Relaxed structures from a DFT study of an O vacancy near the interface of amorphous HfO2 on monolayer WS2

They can include metastable forms and reference structures, such as a clean host or a free molecule. Learned potentials proposed many of the starting structures, and made any amorphous part.

A periodic cell (H8Hf46O95S32W16), relaxed in HSE06+D3(BJ):
197
Lattice="12.6808 0 0 0 10.9819 0 0 0 19.6542" pbc="T T T"
S 0.049 9.849 1.283
S 9.451 9.815 1.431
S 1.512 1.604 1.493
S 4.677 1.61 1.5
S 7.839 1.58 1.464
S 11.044 1.599 1.485
S 3.111 4.347 1.519
S 6.255 4.313 1.508
S 9.456 4.288 1.47
S 12.617 4.335 1.481
S 7.81 7.032 1.489
S 1.517 7.076 1.468
S 4.661 7.102 1.52
S 10.989 7.113 1.488
S 3.133 9.854 1.471
S 6.255 9.859 1.478
W 12.611 0.556 2.992
W 3.103 0.688 3.036
W 6.265 0.676 3.039
W 9.431 0.658 2.995
W 7.87 3.407 3.03
W 11.036 3.43 3.049
W 9.379 6.1 3.018
W 12.605 6.175 3.007
W 1.51 8.943 2.987
W 4.702 8.935 3.044
W 7.796 8.876 2.993
W 11.22 9.064 2.951
W 4.681 3.419 3.066
W 1.516 3.45 3.053
W 3.091 6.177 3.053
W 6.244 6.152 3.05
S 1.467 1.568 4.54
S 10.987 7.165 4.472
S 9.466 9.751 4.468
S 11.009 1.549 4.58
S 4.679 1.584 4.604
S 7.872 1.571 4.573
S 6.281 4.322 4.599
S 9.441 4.31 4.61
S 3.103 4.351 4.62
S 12.605 4.372 4.586
S 1.493 7.108 4.56
S 4.675 7.098 4.601
S 7.836 7.074 4.564
S 0.025 9.807 4.643
S 3.093 9.834 4.57
S 6.29 9.83 4.598
H 11.532 7.373 6.633
H 9.014 10.112 6.632
H 8.945 3.323 7.147
O 2.449 1.942 7.274
O 12.003 2.536 7.432
H 6.265 5.357 7.39
O 12.175 7.431 7.356
O 11.836 10.614 7.358
O 9.1 10.722 7.375
Hf 10.665 1.16 7.54
O 1.55 4.679 7.644
O 6.663 6.212 7.598
O 3.608 6.549 7.627
O 5.295 3.801 7.819
O 8.896 2.761 7.936
O 4.255 9.71 7.875
O 1.858 9.678 8.017
Hf 3.557 4.668 8.239
Hf 3.036 0.423 8.345
O 5.115 1.01 8.309
Hf 1.018 2.771 8.363
O 10.98 4.907 8.42
Hf 12.601 9.204 8.408
O 7.5 8.925 8.501
Hf 0.063 5.752 8.552
Hf 6.525 2.509 8.677
Hf 3.209 8.125 8.652
Hf 5.922 10.148 8.875
O 1.267 7.403 9.113
O 7.453 0.603 9.312
O 1.008 1.039 9.347
Hf 7.133 7.013 9.26
O 9.015 6.309 9.44
O 10.639 8.762 9.417
Hf 9.055 10.008 9.402
O 10.373 0.7 9.478
O 2.96 3.144 9.585
O 7.446 4.228 9.626
Hf 9.559 4.292 9.627
O 5.236 7.999 9.612
O 0.604 4.18 9.968
O 3.596 5.516 10.145
O 3.107 0.113 10.368
O 12.121 6.466 10.436
O 0.394 9.6 10.392
O 5.914 2.437 10.573
O 11.069 3.088 10.649
O 3.009 8.213 10.8
O 5.745 10.479 10.821
Hf 10.126 7.262 10.882
O 8.382 8.468 10.853
O 6.433 6.118 11.077
Hf 1.117 0.42 11.22
O 8.521 2.536 11.174
Hf 0.86 7.817 11.181
Hf 4.562 6.868 11.321
Hf 10.258 1.463 11.407
Hf 2.791 3.974 11.387
O 10.198 5.26 11.389
O 8.849 10.826 11.374
Hf 7.06 0.976 11.469
Hf 6.767 4.072 11.577
Hf 12.126 4.609 11.615
Hf 3.99 10.095 11.874
O 1.411 5.462 11.987
O 1.663 2.266 12.094
O 11.565 8.163 12.101
O 11.991 0.643 12.324
O 4.771 4.199 12.256
O 5.154 8.501 12.518
O 2.041 10.169 12.534
Hf 8.2 9.207 12.785
O 9.212 7.316 12.964
O 4.498 0.484 13.136
O 6.782 2.351 13.125
O 8.129 4.598 13.064
O 1.45 7.841 13.078
O 3.689 6.472 13.169
O 7.094 10.799 13.231
O 12.224 3.607 13.408
O 9.771 1.556 13.466
O 2.654 4.008 13.679
O 9.851 9.736 13.691
O 12.152 6.138 13.752
Hf 1.726 6.042 14.025
Hf 11.016 7.868 13.953
Hf 1.196 2.596 14.105
Hf 11.16 0.236 14.238
O 5.952 5.875 14.184
Hf 8.449 2.948 14.315
Hf 4.539 4.427 14.392
Hf 7.978 6.21 14.396
Hf 4.965 7.673 14.37
O 7.114 8.204 14.37
Hf 1.565 9.387 14.414
Hf 5.858 0.825 14.497
O 12.199 9.447 14.512
O 1.618 0.517 14.628
O 3.503 9.05 14.943
O 4.734 2.472 15.102
O 9.932 6.258 15.164
O 12.361 1.758 15.339
Hf 11.496 4.842 15.266
O 0.857 4.563 15.412
O 1.284 7.498 15.446
O 10.139 3.271 15.506
O 7.755 4.456 15.537
O 3.385 5.805 15.478
O 7.538 1.694 15.651
O 5.745 10.234 15.75
O 2.197 2.603 16.127
O 10.775 0.168 16.242
O 9.306 8.84 16.178
O 5.226 7.738 16.379
O 7.749 6.814 16.477
Hf 1.397 0.727 16.626
O 5.194 4.445 16.588
O 11.835 6.576 16.566
Hf 7.11 8.823 16.647
O 1.355 9.709 16.688
Hf 3.975 9.456 16.924
Hf 11.098 2.157 17.002
Hf 4.197 2.543 17.073
O 3.35 0.49 17.178
O 11.78 4.077 17.243
Hf 9.959 7.164 17.156
Hf 0.717 7.736 17.282
Hf 1.136 3.95 17.353
Hf 7.115 5.027 17.365
Hf 3.707 5.979 17.457
O 7.889 10.538 17.512
Hf 7.596 1.573 17.666
Hf 9.878 10.132 17.734
O 1.536 5.894 17.809
O 2.955 7.912 17.754
O 0.304 1.914 17.88
O 11.348 8.642 17.903
O 5.667 1.659 17.968
O 3.134 3.992 18.056
O 9.708 1.262 18.181
O 7.795 3.437 18.206
O 9.093 5.633 18.213
O 5.629 9.232 18.206
O 8.651 8.349 18.433
O 5.552 5.979 18.512
H 9.453 4.984 18.827
H 5.867 9.847 18.91
H 5.649 6.554 19.281
H 8.419 8.058 19.323

A periodic cell (H16Hf92O191S64W32, charge +2), relaxed in HSE06+D3(BJ):
395
Lattice="12.6809 10.9819 0 -12.6808 10.9819 0 0 0 19.6542" pbc="T T T"
S 1.376 1.462 1.534
S -3.376 4.188 1.523
S -0.202 4.192 1.529
S -4.986 6.939 1.517
S -1.792 6.932 1.492
S 1.383 6.943 1.521
S 7.694 6.946 1.512
S -9.713 9.711 1.524
S -6.567 9.714 1.544
S -3.373 9.726 1.502
S -0.19 9.705 1.492
S 2.969 9.709 1.528
S 6.113 9.709 1.546
S 9.296 9.714 1.518
S -4.988 12.448 1.516
S 1.378 12.446 1.533
S 4.529 12.448 1.54
S 7.695 12.443 1.517
S 10.889 12.449 1.538
S -8.156 12.45 1.543
S -1.79 12.453 1.538
S -6.572 15.186 1.535
S -3.377 15.174 1.529
S -0.202 15.175 1.526
S 6.113 15.182 1.53
S -1.796 17.915 1.494
S 1.382 17.927 1.515
S 4.524 17.947 1.549
S -0.195 20.688 1.49
S 2.953 4.2 1.561
S 4.522 6.965 1.56
S 2.954 15.184 1.557
W -4.972 8.782 3.05
W -1.782 8.777 3.026
W -1.781 19.756 3.029
W -0.209 0.533 3.072
W -1.794 3.296 3.087
W 1.368 3.283 3.102
W -6.562 6.037 3.076
W -3.389 6.033 3.05
W -0.209 6.032 3.064
W 2.953 6.035 3.098
W 6.121 6.038 3.082
W -8.142 8.789 3.09
W 1.378 8.778 3.059
W 4.538 8.79 3.097
W 7.703 8.776 3.061
W -9.732 11.53 3.094
W -6.564 11.535 3.086
W -3.393 11.537 3.063
W -0.21 11.518 3.072
W 2.95 11.53 3.092
W 6.118 11.533 3.088
W 9.285 11.534 3.064
W -8.142 14.272 3.101
W -4.976 14.277 3.069
W -1.793 14.279 3.088
W 1.369 14.268 3.1
W 4.541 14.272 3.095
W 7.707 14.274 3.067
W -3.392 17.017 3.054
W -0.208 17.015 3.06
W 2.955 17.02 3.091
W 1.377 19.761 3.055
S 1.35 1.442 4.635
S -3.391 4.217 4.621
S -0.216 4.221 4.636
S -4.964 6.959 4.606
S -1.812 6.955 4.581
S 1.364 6.957 4.628
S 4.545 6.954 4.644
S 7.715 6.955 4.617
S -9.736 9.689 4.632
S -6.54 9.695 4.632
S -3.371 9.675 4.565
S -0.21 9.673 4.59
S 2.942 9.694 4.636
S 6.137 9.697 4.64
S 9.31 9.67 4.566
S -8.144 12.439 4.65
S -4.974 12.45 4.624
S -1.814 12.431 4.625
S 1.35 12.427 4.631
S 4.536 12.442 4.647
S 7.706 12.45 4.627
S 10.865 12.428 4.622
S -6.547 15.194 4.634
S -3.39 15.198 4.623
S -0.214 15.205 4.634
S 6.135 15.195 4.628
S -1.809 17.935 4.583
S 1.367 17.939 4.622
S 4.547 17.937 4.637
S -0.207 20.652 4.59
S 2.959 4.206 4.656
S 2.962 15.191 4.651
H -3.631 10.139 6.727
H 9.033 10.111 6.681
H -1.403 7.411 6.933
H -1.386 18.423 6.922
H -3.669 3.395 7.144
O 2.455 12.983 7.234
H -3.66 14.361 7.185
O 11.874 10.644 7.286
O -0.832 10.656 7.301
O -10.186 13.009 7.26
O -0.631 2.565 7.354
O -0.55 7.497 7.367
O -3.559 10.811 7.409
O 9.133 10.78 7.362
O -0.648 13.559 7.37
H 6.272 16.405 7.428
O -0.542 18.495 7.376
H -6.386 16.374 7.488
O 1.587 4.746 7.638
O -5.997 6.291 7.555
O 6.73 6.25 7.605
Hf -1.976 12.187 7.636
Hf 10.713 12.171 7.554
O 1.573 15.738 7.625
O 3.61 17.608 7.632
O 3.636 6.592 7.659
O 4.28 9.779 7.837
O 5.301 14.861 7.792
O -8.395 9.79 7.862
O 8.94 13.79 7.91
O -7.354 14.845 7.853
O -10.794 9.765 7.99
O 1.878 9.757 7.972
O -3.721 13.779 7.955
Hf 3.584 4.707 8.307
Hf 3.063 11.48 8.326
O -7.523 12.058 8.319
O 5.138 12.061 8.261
Hf 1.032 13.828 8.345
Hf 3.575 15.725 8.268
Hf 1.033 2.839 8.353
O -1.697 4.995 8.356
Hf -0.06 9.271 8.401
Hf -9.607 11.489 8.355
O -1.687 15.973 8.368
Hf -0.047 20.264 8.434
O -5.144 8.983 8.511
O 7.54 8.978 8.487
Hf 0.086 5.801 8.572
Hf 3.235 8.201 8.632
Hf 0.087 16.803 8.57
Hf -9.456 8.216 8.651
Hf -6.117 13.545 8.722
Hf 6.553 13.568 8.653
Hf 5.955 10.214 8.843
Hf -6.731 10.199 8.898
O 1.281 7.495 9.068
O 1.27 18.485 9.089
O 1.043 1.1 9.322
Hf -5.522 7.049 9.253
Hf 7.189 7.07 9.278
O -5.194 11.645 9.342
O 7.472 11.651 9.254
O 1.007 12.094 9.322
O -3.627 6.402 9.426
O -2.015 8.825 9.405
Hf 9.085 10.05 9.407
O -2.002 19.808 9.429
Hf -3.609 10.059 9.458
O -2.237 11.702 9.54
O 10.443 11.689 9.452
O -3.606 17.38 9.462
O 2.954 3.193 9.621
Hf -3.095 4.371 9.604
O -7.412 8.075 9.591
O 5.279 8.07 9.591
O 2.951 14.191 9.574
O -5.175 15.269 9.638
O 7.458 15.331 9.567
Hf -3.072 15.371 9.629
O 0.545 4.237 9.899
O 0.562 15.23 9.916
O 3.691 5.523 10.198
O 3.654 16.54 10.162
O 3.12 11.162 10.341
O 0.411 9.687 10.361
O -9.526 11.151 10.364
O 0.43 20.668 10.395
O -0.493 6.529 10.459
O 5.928 13.501 10.523
O -0.52 17.515 10.454
O -1.595 3.168 10.592
O -6.737 13.489 10.604
O -1.602 14.137 10.653
O 3.041 8.266 10.76
O -6.903 10.532 10.838
O 5.757 10.561 10.777
O 3.034 19.263 10.781
Hf -2.511 7.32 10.888
O -4.258 8.534 10.871
O 8.421 8.521 10.861
Hf -2.489 18.322 10.95
O 8.535 13.606 11.044
O -6.226 6.193 11.073
O 6.478 6.182 11.086
Hf 0.89 7.924 11.157
Hf -11.523 11.492 11.217
Hf 1.143 11.48 11.2
O -4.146 13.572 11.217
Hf 0.866 18.893 11.203
Hf 4.61 6.953 11.304
O 8.858 10.906 11.321
Hf 10.29 12.527 11.339
Hf 4.589 17.945 11.313
O -2.437 5.322 11.363
O -3.806 10.894 11.409
Hf 7.09 12.036 11.422
Hf -2.403 12.522 11.446
Hf 2.887 14.995 11.418
O -2.441 16.312 11.402
Hf 2.943 3.969 11.483
Hf -5.609 12.011 11.516
Hf 6.814 15.12 11.549
Hf -0.503 4.644 11.63
Hf -5.84 15.116 11.61
Hf -0.51 15.654 11.627
Hf -8.663 10.177 11.905
Hf 4.024 10.173 11.853
O 1.498 5.385 11.99
O 1.469 16.445 11.975
O 1.779 2.294 12.132
O -1.074 8.255 12.086
O 1.711 13.3 12.075
O -0.652 0.761 12.227
O -1.061 19.213 12.15
O -0.649 11.684 12.326
O -7.801 15.2 12.336
O 4.834 15.207 12.265
O -7.503 8.569 12.516
O 5.193 8.581 12.513
O 2.051 10.183 12.48
O -10.614 10.255 12.538
Hf -4.428 9.264 12.811
Hf 8.253 9.287 12.771
O -4.51 4.662 13.032
O -3.411 7.369 12.956
O 1.482 7.845 13.044
O 6.83 13.397 13.046
O -3.423 18.371 13.014
O 3.75 6.527 13.146
O -8.108 11.583 13.108
O 4.497 11.566 13.087
O -4.493 15.642 13.098
O 1.516 18.879 13.062
O 7.106 10.856 13.171
O -5.844 13.389 13.167
O 3.739 17.491 13.155
O -5.545 10.845 13.267
O 9.795 12.663 13.32
O -0.39 3.597 13.391
O -0.415 14.609 13.399
O 9.942 9.826 13.543
O -2.861 12.588 13.494
O 2.768 4.025 13.732
O -0.5 6.146 13.676
O -2.771 9.778 13.712
O 2.727 15.012 13.665
O -0.483 17.162 13.725
Hf -1.592 7.884 13.936
Hf 1.788 6.043 13.999
Hf 1.779 17.073 14.004
Hf 1.263 13.612 14.093
Hf -1.646 18.948 14.074
Hf 1.288 2.605 14.163
O -6.685 5.913 14.19
O 6.021 5.952 14.222
Hf -1.463 11.254 14.231
Hf 11.174 11.346 14.164
Hf -4.181 13.989 14.343
Hf 8.523 13.988 14.28
Hf -4.661 6.262 14.382
Hf -7.668 7.714 14.365
Hf 5.006 7.727 14.352
O -5.536 8.252 14.364
O 7.181 8.304 14.405
Hf 1.603 9.411 14.367
Hf 5.893 11.868 14.44
Hf 4.601 15.435 14.395
Hf -4.628 17.264 14.43
Hf 1.61 20.439 14.424
Hf 4.635 4.467 14.472
O -0.432 9.473 14.533
Hf -6.782 11.865 14.525
O 1.666 11.524 14.593
O -0.436 20.569 14.566
O -10.997 11.531 14.708
O -9.105 9.111 14.878
O 3.53 9.084 14.904
O -2.709 6.311 15.148
O 4.783 13.49 15.11
Hf -1.157 4.838 15.233
O -7.885 13.493 15.192
Hf -1.103 15.82 15.209
O -2.685 17.169 15.171
O -0.248 12.775 15.348
O -0.261 1.774 15.368
O -2.5 3.321 15.448
O 0.897 4.607 15.361
O 1.347 7.521 15.409
O 0.941 15.542 15.377
O 1.357 18.519 15.408
O -4.868 4.52 15.512
O 3.443 5.866 15.479
O 7.515 12.767 15.545
O -2.493 14.263 15.535
O 3.444 16.796 15.481
O -4.877 15.499 15.572
O 5.729 10.292 15.681
O -5.1 12.727 15.67
O -6.922 10.306 15.779
O 10.178 11.54 15.837
O 9.911 8.719 15.912
O 2.224 2.624 16.137
O 2.286 13.593 16.11
O -3.394 8.914 16.187
O -1.864 11.196 16.234
O -7.432 7.79 16.379
O 5.258 7.809 16.377
O -0.814 6.666 16.522
O -4.897 6.868 16.48
O 7.848 6.936 16.502
O -0.698 17.504 16.483
Hf 7.113 8.902 16.575
Hf 1.457 11.746 16.598
O 5.271 15.44 16.626
O -7.422 15.522 16.634
Hf -5.589 8.88 16.666
O -11.033 9.675 16.679
O 1.453 9.738 16.67
Hf -11.405 11.715 16.744
Hf -8.776 9.504 16.893
Hf 3.979 9.5 16.877
Hf -1.522 13.168 17.003
Hf -1.466 2.105 17.054
Hf -2.704 7.212 17.123
Hf -8.512 13.49 17.13
Hf 4.309 13.504 17.093
O -0.886 4.123 17.183
Hf 0.771 7.763 17.232
O 8.086 10.524 17.186
O 3.402 11.51 17.213
O -0.814 15.067 17.243
Hf -2.506 18.119 17.153
Hf 1.188 4.02 17.323
Hf -5.494 5.039 17.337
O -9.347 11.529 17.307
Hf 1.22 14.936 17.316
Hf 0.837 18.709 17.273
Hf 10.265 10.202 17.387
O 12.069 11.129 17.431
Hf -5.509 16.097 17.378
Hf 3.773 6.024 17.457
Hf 7.759 12.532 17.514
Hf 3.79 16.955 17.455
O -4.799 10.592 17.588
Hf -2.794 10.177 17.684
Hf -5.056 12.629 17.667
O 1.583 5.986 17.842
O 3.03 7.968 17.779
O 1.628 16.852 17.823
O 3.04 18.864 17.809
O -1.342 8.701 17.935
O 5.814 12.583 17.943
O 0.379 12.897 17.89
O -1.058 19.46 17.942
O 0.516 2.244 18.023
O -6.974 12.683 18.027
O 3.194 4.063 18.063
O 7.872 14.409 18.137
O 3.223 14.946 18.077
O -3.511 5.667 18.218
O -7.085 9.305 18.223
O 5.699 9.399 18.163
O -2.937 12.297 18.191
O 9.75 12.251 18.211
O 8.985 8.531 18.296
O -4.886 14.495 18.264
O -3.529 16.676 18.258
O -4.023 8.366 18.448
O 5.628 6.127 18.54
O 5.646 17.038 18.528
H -3.071 4.897 18.586
H 5.907 10.221 18.619
H -6.835 10.072 18.746
H -3.194 15.929 18.758
H -6.882 6.873 19.012
H 5.785 6.911 19.071
H 8.846 8.381 19.232
H -4.245 8.041 19.323
